trigonal LaBiGa$_{2}$O$_{6}$ [P$\bar{3}$m1, no. 164] by PBEsol -> density 7.055 g/cm³, mean distance to the nearest neighbour 2.012 Å, lattice constant a 3.709 Å, lattice constant c 11.52 Å, mean distance from the Ga site to its 2 nearest neighbours 1.848 Å
tetragonal Mn$_{2}$Al$_{2}$PbSn [P4mm, no. 99] by LDA -> density 8.062 g/cm³, mean distance to the nearest neighbour 2.575 Å, lattice constant a 4.074 Å, lattice constant c 6.076 Å, mean distance from the Sn site to its 9 nearest neighbours 2.803 Å
orthorhombic HfSi$_{2}$ [Fddd, no. 70] by r²SCAN -> density 8.137 g/cm³, mean distance to the nearest neighbour 2.627 Å, lattice constant a 5.027 Å, lattice constant b 8.580 Å, lattice constant c 8.882 Å, mean distance from the Hf site to its 10 nearest neighbours 2.802 Å; vs experiment: HfSi2 (C49, Cmcm): density = 8.05 g/cm³ (X-ray density)
tetragonal VIr$_{2}$NiSi$_{4}$ [P4/mmm, no. 123] by PBE -> density 9.884 g/cm³, mean distance to the nearest neighbour 2.522 Å, lattice constant a 4.111 Å, lattice constant c 6.027 Å, mean distance from the V site to its 15 nearest neighbours 2.782 Å
RbSnF3 [Pm-3m] by PBEsol -> density 4.244 g/cm³, mean distance to the nearest neighbour 2.531 Å, lattice constant a 4.675 Å, mean distance from the Rb site to its 12 nearest neighbours 3.306 Å
monoclinic TiNbWN$_{3}$ [Pm, no. 6] by r²SCAN -> density 9.929 g/cm³, mean distance to the nearest neighbour 2.159 Å, lattice constant a 5.753 Å, lattice constant b 2.892 Å, lattice constant c 7.542 Å, β of the conventional cell 102.3 °
monoclinic Hf$_{3}$Si$_{3}$P$_{8}$ [C2, no. 5] by r²SCAN -> density 5.141 g/cm³, mean distance to the nearest neighbour 2.336 Å, lattice constant a 11.32 Å, lattice constant b 8.578 Å, lattice constant c 7.604 Å, β of the conventional cell 130.6 °
trigonal ZnSe$_{2}$ [P$\bar{3}$m1, no. 164] by PBE+D3(BJ) -> density 6.340 g/cm³, mean distance to the nearest neighbour 2.575 Å, lattice constant a 3.781 Å, lattice constant c 4.725 Å, shortest distance from Zn to another atom 2.575 Å
orthorhombic InAg$_{3}$O$_{2}$ [Cmme, no. 67] by r²SCAN -> density 7.035 g/cm³, mean distance to the nearest neighbour 2.109 Å, lattice constant a 6.183 Å, lattice constant b 8.019 Å, lattice constant c 8.957 Å, mean distance from the Ag site to its 2 nearest neighbours 2.083 Å
tetragonal HfVNi$_{2}$ [P4/mmm, no. 123] by PBEsol -> density 10.55 g/cm³, mean distance to the nearest neighbour 2.537 Å, lattice constant a 2.966 Å, lattice constant c 6.204 Å, mean distance from the V site to its 8 nearest neighbours 2.456 Å
hexagonal MoVN$_{2}$ [P$\bar{6}$m2, no. 187] by PBE -> density 7.734 g/cm³, mean distance to the nearest neighbour 2.107 Å, lattice constant a 2.858 Å, lattice constant c 5.310 Å, mean distance from the V site to its 6 nearest neighbours 2.096 Å
MgZnO2 [R3m] by PBEsol -> density 4.270 g/cm³, mean distance to the nearest neighbour 1.969 Å, lattice constant a 3.232 Å, lattice constant c 15.70 Å, mean distance from the O site to its 4 nearest neighbours 1.974 Å
orthorhombic SeI [Aea2, no. 41] by r2SCAN+D3(BJ) -> density 4.909 g/cm³, mean distance to the nearest neighbour 2.442 Å, lattice constant a 15.54 Å, lattice constant b 6.782 Å, lattice constant c 5.286 Å, mean distance from the Se site to its first shell of neighbours 2.267 Å
SnSi3 [Pm] by PBEsol -> density 3.626 g/cm³, mean distance to the nearest neighbour 2.394 Å, lattice constant a 6.980 Å, lattice constant b 4.033 Å, lattice constant c 9.907 Å, β of the conventional cell 90.14 °
trigonal MgCdHgSe$_{3}$ [P3m1, no. 156] by PBEsol -> density 5.718 g/cm³, mean distance to the nearest neighbour 2.610 Å, lattice constant a 4.296 Å, lattice constant c 10.44 Å, mean distance from the Se site to its 4 nearest neighbours 2.624 Å
Cd2SSe [P3m1], P3m1 order with 17% unlike pairs by PBEsol -> density 5.306 g/cm³, mean distance to the nearest neighbour 2.561 Å, lattice constant a 4.205 Å, lattice constant c 20.59 Å
trigonal TaPbCSn [P3m1, no. 156] by rev-vdW-DF2 -> density 10.64 g/cm³, mean distance to the nearest neighbour 2.421 Å, lattice constant a 3.352 Å, lattice constant c 16.64 Å, mean distance from the Ta site to its first shell of neighbours 2.976 Å
monoclinic ordered SnS$_{0.5}$Se$_{0.25}$Te$_{0.25}$ [Pm, no. 6] by r2SCAN+rVV10 -> density 5.623 g/cm³, mean distance to the nearest neighbour 2.682 Å, lattice constant a 4.681 Å, lattice constant b 4.103 Å, lattice constant c 11.46 Å, β of the conventional cell 90.22 °
trigonal RhCuAl [P3m1, no. 156] by PBEsol -> density 8.107 g/cm³, mean distance to the nearest neighbour 2.523 Å, lattice constant a 2.750 Å, lattice constant c 6.051 Å, mean distance from the Rh site to its 12 nearest neighbours 2.665 Å
orthorhombic KTiHf$_{2}$O$_{6}$ [Amm2, no. 38] by r²SCAN -> density 6.585 g/cm³, mean distance to the nearest neighbour 2.052 Å, lattice constant a 8.166 Å, lattice constant b 5.649 Å, lattice constant c 5.903 Å, mean distance from the Ti site to its 11 nearest neighbours 2.685 Å
trigonal SiSSe [P3m1, no. 156] by PBE+D3(BJ) -> density 3.993 g/cm³, mean distance to the nearest neighbour 2.371 Å, lattice constant a 3.371 Å, lattice constant c 5.878 Å, mean distance from the Si site to its 6 nearest neighbours 2.386 Å; vs experiment: SiSSe (phase not stated): density = 2.67 g/cm³ (orthorhombic, shock-synthesised, X-ray density)
cubic Ag [Fm$\bar{3}$m, no. 225], +3% axial strain in the [110] direction by PBEsol -> density 10.73 g/cm³, mean distance to the nearest neighbour 2.851 Å, shortest distance from Ag to its first shell of neighbours 2.851 Å, longest distance from Ag to its first shell of neighbours 2.950 Å, mean transverse strain -1.252 %; vs experiment: unstrained Ag (Fm-3m): density = 10.5 g/cm³ (pure)
CuSnO2 [P4mm] by PBE+D3(BJ) -> density 5.909 g/cm³, mean distance to the nearest neighbour 2.036 Å, lattice constant a 3.862 Å, lattice constant c 4.036 Å, mean distance from the Cu site to its 4 nearest neighbours 1.964 Å
PbBi2HfO6 [Pmm2] by r²SCAN -> density 8.624 g/cm³, mean distance to the nearest neighbour 2.133 Å, lattice constant a 3.728 Å, lattice constant b 7.841 Å, lattice constant c 5.925 Å, mean distance from the Hf site to its first shell of neighbours 1.881 Å
monoclinic CoRh [C2/m, no. 12] by PBE -> density 10.61 g/cm³, mean distance to the nearest neighbour 2.546 Å, lattice constant a 8.708 Å, lattice constant b 2.646 Å, lattice constant c 4.491 Å, β of the conventional cell 101.6 °
tetragonal RbInTe$_{2}$ [I4/mcm, no. 140] by r²SCAN -> density 5.049 g/cm³, mean distance to the nearest neighbour 3.060 Å, lattice constant a 8.963 Å, lattice constant c 7.459 Å, mean distance from the Rb site to its 10 nearest neighbours 3.801 Å
TiSnS4 [P-4m2] by PBE -> density 3.908 g/cm³, mean distance to the nearest neighbour 2.449 Å, lattice constant a 4.253 Å, lattice constant c 6.925 Å, mean distance from the Ti site to its 4 nearest neighbours 2.376 Å
rhombohedral Y$_{3}$AlN$_{4}$ [R$\bar{3}$m, no. 166] by PBE -> density 5.506 g/cm³, mean distance to the nearest neighbour 2.343 Å, lattice constant a 3.358 Å, lattice constant c 32.41 Å, mean distance from the Al site to its 6 nearest neighbours 2.236 Å
rhombohedral ordered MgSe$_{0.5}$Te$_{0.5}$ [R3m, no. 160] by PBEsol -> density 3.579 g/cm³, mean distance to the nearest neighbour 2.628 Å, lattice constant a 4.370 Å, lattice constant c 21.48 Å, mean distance from the Mg site to its 4 nearest neighbours 2.683 Å
CuAu-type PtNi by PBEsol -> density 16.54 g/cm³, mean distance to the nearest neighbour 2.595 Å, lattice constant a 2.680 Å, lattice constant c 3.547 Å, mean distance from the Ni site to its 12 nearest neighbours 2.624 Å
rhombohedral Tl$_{2}$CdSe$_{2}$O$_{6}$ [R$\bar{3}$m, no. 166] by r²SCAN -> density 6.857 g/cm³, mean distance to the nearest neighbour 1.983 Å, lattice constant a 5.773 Å, lattice constant c 19.51 Å, mean distance from the Tl site to its 9 nearest neighbours 3.061 Å
tetragonal Ta$_{2}$RuCu [P4mm, no. 99] by PBEsol -> density 14.47 g/cm³, mean distance to the nearest neighbour 2.643 Å, lattice constant a 3.194 Å, lattice constant c 5.919 Å, mean distance from the Ta site to its 14 nearest neighbours 2.912 Å